First-principles data

Task: estimate the PBEsol result for the (100) surface of GaAl4As4Sb (I-4m2) (8.2 Å film).
Answer: valence band maximum below the vacuum level 4.98 eV

Task: estimate the r2SCAN+rVV10 result for W2SSeTe2 (P3m1).
Answer: lattice parameter a 3.379 Å and length of lattice vector c 13.57 Å

Q: What does optB88-vdW give for Hg substituting for Au in KAuSe (Cmcm) (1 in 8)?
A: The theoretical max. energy gap near E_F is 0.606 eV and the theoretical HOMO-LUMO gap is 0.042 eV.

Task: estimate the r2SCAN+D3(BJ) result for a neutral Te-on-In antisite in CuInTe2 (R3m) (28-atom cell, from the pure elements) (remark: doubtful: it includes the strain energy of another functional's geometry).
Answer: ΔE_f 1.83 eV

Task: estimate the PBEsol result for a (100)-oriented surface of Co2CsS2 (I4/mmm) (7.4-Å-thick slab).
Answer: mean NN distance 2.401 Å, slab thickness between the outermost nuclei 6.094 Å and shortest interatomic distance 2.057 Å

Q: What does HSE06 give for a (10-10)-oriented surface of TlPdGd (P-62m) (6.7-Å-thick slab)?
A: The electron work function is 3.39 eV.

Q: What does r2SCAN give for a (110)-oriented surface of W5Ta (C2/m) (9.0-Å-thick slab)?
A: The D(E) averaged from about 0.2 eV below to about 0.2 eV above E_F is 0.728 states/eV per atom.

Q: What does PBEsol give for a B_i^{×} center in Cu3NiSr2Si2 (P3m1) (supercell size: 32 atoms, reference: pure elements)?
A: The ΔE_f is 1.45 eV.